DFT results

When the (112̄0) ScMoO₂ surface [R3̄m, No. 166] (10.6 Å thick film) is calculated with r²SCAN, the work function is 2.15 eV. When the (110) surface of SrY3In2 [Pmc21] (9.3 Å film) is calculated with BLYP, the work function is 2.41 eV. We ran HISS on the (010) Nb₂W₂Mo surface [Fmm2, No. 42] (9.0 Å thick film) and found that its work function is 4.81 eV. When the (110) surface of ScPt2In [Fm-3m] (9.2 Å film) is calculated with r2SCAN+SOC, the work function is 4.15 eV.